First-principles data

1. orthorhombic CuSbTe (space group Pbcn, #60): r2SCAN elastic shear modulus 24 GPa, Young's modulus 61.4 GPa
2. orthorhombic Pr₂SiP (space group Cmcm, #63): r2SCAN formation enthalpy -1.28 eV per atom
3. tetragonal MnLaSi (space group P4/nmm, #129): PBEsol formation enthalpy -0.48 eV per atom
4. rhombohedral antimony selenide: HSE06 theoretical minimum direct band gap 0.32 eV [experiment: Sb2Se3 (Pnma): smallest direct gap = 1.22 eV]